Simulation summary

A neutral Sr antisite on the Ba site (Sr<sub>Ba</sub>) (site 2 of 4) in Ba<sub>9</sub>SrCa<sub>2</sub> (P4/mmm) (24-atom cell) was studied in BEEF-vdW, where its average DOS within approximately ±0.4 eV of the Fermi level equals 1.516 states/eV per atom. Within hybrid DFT (HSE06), a neutral missing Te atom (v<sub>Te</sub>) (next to 1 Mn and 2 Ti) in a sheet of Ti<sub>2</sub>MnTe<sub>6</sub> (27-atom cell) is found to have an average DOS within approximately ±0.4 eV of the Fermi level of 0.272 states/eV per atom, a spin polarization around the Fermi energy of 27.95 %, a net magnetic moment of the simulation cell (spin only) of 10.8 Bohr magnetons and a maximum site-projected spin moment of 3.945 Bohr magnetons. Within N12, In incorporated on the Sn sublattice (In<sub>Sn</sub>) in Ni<sub>2</sub>SnAs (Pmmn) (1 in 8) is found to have an average DOS within approximately ±0.4 eV of the Fermi level of 0.502 states/eV per atom. Pt<sub>3</sub>Ag<sub>2</sub> (C2/m) was studied in DFT (r2SCAN), where its average DOS within approximately ±0.4 eV of the Fermi level equals 0.756 states/eV per atom.